Computed values

ωB97X-D3(BJ) run on gas-phase protolysis Rh(EtCp)(chd) + HBr → Rh(chd)Br + EtCpH, EtCpH: 1-ethylcyclopentadiene, chd: 1,3-cyclohexadiene finished: activation entropy at 298 K and 1 bar relative to the separated reactants on the singlet surface = -152.4 J/(mol K), zero-point energy correction to the activation enthalpy from separated reactants (singlet pathway) = 1.4 kJ/mol
ωB97X-D3(BJ) run on gas-phase reaction (MeCp)Rh(1,3-chd) + CH3SH → Rh(CH3S)(1,3-chd) + MeCpH, MeCpH: 1-methylcyclopentadiene, chd: 1,3-cyclohexadiene finished: activation entropy at 298 K and 1 bar relative to the separated reactants on the singlet surface = -171.1 J/(mol K), zero-point energy correction to the activation enthalpy from separated reactants (singlet pathway) = -5.5 kJ/mol
ωB97X-D3(BJ) run on gas-phase proton-transfer reaction SiHCl3 + (CH3)3CNH2 → SiHCl2NHC(CH3)3 + HCl finished: activation entropy at 298 K and 1 bar relative to the separated reactants on the singlet surface = -182.4 J/(mol K), zero-point energy correction to the activation enthalpy from separated reactants (singlet pathway) = 3.1 kJ/mol
ωB97X-D3(BJ) run on gas-phase abstraction MoH2(EtCp)2 + CH3 → MoH2(cyclo[C(CHCH3)CHCHCHCH])(EtCp) + CH4 finished: ΔS‡(298 K, 1 bar) relative to separated reactants on the doublet surface = -139.2 J/(mol K), ΔZPVE from the separated reactants to the doublet TS = -3.4 kJ/mol
ωB97X-D3(BJ) run on the gas-phase silylation NbCl5 + Si2Cl6 → Nb(SiCl3)Cl4 + SiCl4 finished: activation entropy at 298 K and 1 bar relative to the separated reactants on the singlet surface = -196.0 J/(mol K), zero-point energy correction to the activation enthalpy from separated reactants (singlet pathway) = 2.3 kJ/mol
ωB97X-D3(BJ) run on gas-phase oxidative addition of CH3OH to Pt(CH3)2(CO)2 to form PtH(CH3O)(CH3)2(CO)2 finished: activation entropy at 298 K and 1 bar relative to the separated reactants on the singlet surface = -173.8 J/(mol K), zero-point energy correction to the activation enthalpy from separated reactants (singlet pathway) = -6.7 kJ/mol
ωB97X-D3(BJ) run on gas-phase protolysis NbH3Cp2 + HI → NbH2Cp2I + H2 finished: activation entropy at 298 K and 1 bar relative to the separated reactants on the singlet surface = -123.3 J/(mol K), zero-point energy correction to the activation enthalpy from separated reactants (singlet pathway) = 3.6 kJ/mol
ωB97X-D3(BJ) run on gas-phase oxidative addition of HBr to RhH(CO)3 to form RhH2Br(CO)3 finished: activation entropy at 298 K and 1 bar relative to the separated reactants on the singlet surface = -141.7 J/(mol K), zero-point energy correction to the activation enthalpy from separated reactants (singlet pathway) = 3.0 kJ/mol
ωB97X-D3(BJ) run on gas-phase proton-transfer reaction Al(CH3)2Cl + H2O2 → Al(CH3)(OOH)Cl + CH4 finished: activation entropy at 298 K and 1 bar relative to the separated reactants on the singlet surface = -162.2 J/(mol K), zero-point energy correction to the activation enthalpy from separated reactants (singlet pathway) = -3.7 kJ/mol
ωB97X-D3(BJ) run on gas-phase proton-transfer reaction SiCl(CH3)3 + CH3CH2OH → SiCl(CH3)2(OCH2CH3) + CH4 finished: activation entropy at 298 K and 1 bar relative to the separated reactants on the singlet surface = -169.9 J/(mol K), zero-point energy correction to the activation enthalpy from separated reactants (singlet pathway) = -3.7 kJ/mol
ωB97X-D3(BJ) run on gas-phase oxidative addition of GeH4 to PtCl2(CO)2 to form PtH(GeH3)Cl2(CO)2 finished: activation entropy at 298 K and 1 bar relative to the separated reactants on the singlet surface = -124.0 J/(mol K), zero-point energy correction to the activation enthalpy from separated reactants (singlet pathway) = 0.6 kJ/mol
ωB97X-D3(BJ) run on gas-phase proton-transfer reaction Nb(OH)F4 + H2O → Nb(OH)2F3 + HF finished: activation entropy at 298 K and 1 bar relative to the separated reactants on the singlet surface = -158.7 J/(mol K), zero-point energy correction to the activation enthalpy from separated reactants (singlet pathway) = 4.7 kJ/mol
ωB97X-D3(BJ) run on gas-phase proton-transfer reaction Rh(CH3O)2Cl + CH3OH → Rh(CH3O)3 + HCl finished: activation entropy at 298 K and 1 bar relative to the separated reactants on the singlet surface = -170.3 J/(mol K), zero-point energy correction to the activation enthalpy from separated reactants (singlet pathway) = -7.6 kJ/mol
ωB97X-D3(BJ) run on gas-phase protolysis SiH(N(CH3)2)3 + CH3SH → Si(N(CH3)2)3(SCH3) + H2 finished: activation entropy at 298 K and 1 bar relative to the separated reactants on the singlet surface = -187.7 J/(mol K), zero-point energy correction to the activation enthalpy from separated reactants (singlet pathway) = 0.7 kJ/mol
ωB97X-D3(BJ) run on the gas-phase protolysis RuF5 + (CH3)2NNH2 → Ru(CH3N(CH3)NH)F4 + HF finished: ΔS‡(298 K, 1 bar) relative to separated reactants on the doublet surface = -205.3 J/(mol K), ΔZPVE from the separated reactants to the doublet TS = 0.9 kJ/mol
ωB97X-D3(BJ) run on gas-phase oxidative addition of CH3CH2I to CoCl2 to form Co(C2H5)Cl2I finished: ΔS‡(298 K, 1 bar) relative to separated reactants on the doublet surface = -163.9 J/(mol K), ΔZPVE from the separated reactants to the doublet TS = -0.8 kJ/mol
ωB97X-D3(BJ) run on gas-phase reaction Ru(dmpd)2 + SiH(NH2)3 → RuH(dmpd) + Si(NH2)3(CH(C(CH2)(CH3))2), second reactant: a molecular model of a hydride on nitride; surface modeled: silicon nitride; dmpd: 2,4-dimethylpentadienyl (remark: another of the model's groups binds in the highest saddle, which may lie too low) finished: activation entropy at 298 K and 1 bar relative to the separated reactants on the singlet surface = -190.2 J/(mol K), zero-point energy correction to the activation enthalpy from separated reactants (singlet pathway) = 4.0 kJ/mol
ωB97X-D3(BJ) run on gas-phase proton-transfer reaction Ta(CH3O)2(OH)3 + H2O → Ta(CH3O)(OH)4 + CH3OH finished: activation entropy at 298 K and 1 bar relative to the separated reactants on the singlet surface = -163.0 J/(mol K), zero-point energy correction to the activation enthalpy from separated reactants (singlet pathway) = 0.5 kJ/mol
ωB97X-D3(BJ) run on the gas-phase protolysis RuCl4 + H2O2 → Ru(OOH)Cl3 + HCl (remark: a ground state's spin is unsure; spin-contaminated) finished: activation entropy at 298 K and 1 bar relative to the separated reactants on the singlet surface = -167.9 J/(mol K), zero-point energy correction to the activation enthalpy from separated reactants (singlet pathway) = -5.5 kJ/mol
ωB97X-D3(BJ) run on bimolecular gas-phase abstraction step CH3 + Si(CH3)4 → CH4 + Si(CH2)(CH3)3 finished: ΔS‡(298 K, 1 bar) relative to separated reactants on the doublet surface = -107.2 J/(mol K), ΔZPVE from the separated reactants to the doublet TS = -2.7 kJ/mol
ωB97X-D3(BJ) run on gas-phase silyl group transfer between NiCl2 and Si2Cl6 producing Ni(SiCl3)Cl and SiCl4 (remark: spin-contaminated) finished: activation entropy at 298 K and 1 bar relative to the separated reactants on the singlet surface = -186.0 J/(mol K), zero-point energy correction to the activation enthalpy from separated reactants (singlet pathway) = 2.7 kJ/mol
ωB97X-D3(BJ) run on exchange reaction WH3Br2(g) + SiH4(g) → WH4Br(g) + SiH3Br(g) finished: ΔS‡(298 K, 1 bar) relative to separated reactants on the doublet surface = -154.1 J/(mol K), ΔZPVE from the separated reactants to the doublet TS = 4.8 kJ/mol
ωB97X-D3(BJ) run on exchange reaction Ti(CH3)Cl3(g) + SiH2I2(g) → TiCl3I(g) + SiH2ICH3(g) finished: activation entropy at 298 K and 1 bar relative to the separated reactants on the singlet surface = -204.5 J/(mol K), zero-point energy correction to the activation enthalpy from separated reactants (singlet pathway) = 10.5 kJ/mol
ωB97X-D3(BJ) run on the gas-phase protolysis WOCl4 + CH3CH(CH3)OH → WO(CH3CH(CH3)O)Cl3 + HCl finished: activation entropy at 298 K and 1 bar relative to the separated reactants on the singlet surface = -176.7 J/(mol K), zero-point energy correction to the activation enthalpy from separated reactants (singlet pathway) = -9.6 kJ/mol